First-principles data

Q: What does DD-PBE0 on HSE06 geometries give for a vacant nitrogen site adjacent to a manganese-for-gallium substitution in hexagonal gallium(III) nitride (charge +1, spin 2, about Cs symmetry, nucleus: Ga with 4 N at 1.93 to 1.95 Å, 3.23 Å from the atom with the most spin, mean of 2 alike) (remark: the isotropic part lacks core polarization)?
A: The ⁶⁹Ga isotropic hyperfine coupling is 16.7 MHz and the b(⁶⁹Ga) (axial hf term, A∥ = a + 2b) is 1.32 MHz.

Q: What does PBEsol on HSE06 geometries give for a zinc-for-gallium substitution adjacent to a lithium-for-gallium substitution in beta-gallia (charge 0, spin 1/2, on the Ga site with 4 O at a mean 1.84 Å and the Ga site with 4 O at a mean 1.84 Å, about C1 symmetry, nucleus: Ga with 6 O at 1.96 to 2.09 Å, 3.28 Å from the atom with the most spin) (remark: the isotropic part lacks core polarization)?
A: The ⁶⁹Ga isotropic hyperfine coupling is -29.4 MHz and the b(⁶⁹Ga) (axial hf term, A∥ = a + 2b) is -0.44 MHz.